Calculated properties

## the gas-phase dissociation NbPhCl4 → NbPhCl3 + Cl
PBE0-D3(BJ)//ωB97X-D3(BJ) results
remark: not checked against measurements
bond dissociation energy at 0 K: 3.12 eV

## gas-phase dissociation Ta(NMe2)2 → Ta(NMe2) + NMe2
CCSD(T)//ωB97X-D3(BJ) results
remark: not checked against measurements
bond dissociation energy at 0 K: 4.02 eV

## the gas-phase dissociation PtCpMe3 → PtMe3 + Cp
PBE0-D3(BJ)//ωB97X-D3(BJ) results
remark: not checked against measurements
bond dissociation energy at 0 K: 3.14 eV

## vapor-phase SnF$_{4}$(PH$_{3}$) splitting into neutral SnF$_{4}$ and PH$_{3}$ fragments
CCSD(T)//ωB97X-D3(BJ) results
remark: not checked against measurements
bond dissociation energy at 0 K: 0.51 eV